First-principles data

1. trigonal Cu2AlGaO4 in P-3m1, 1/1 SL: PBEsol θD from the mean sound velocity 536.0 K
2. rhombohedral CsScSeTe in R3m: PBEsol θD from the mean sound velocity 216.9 K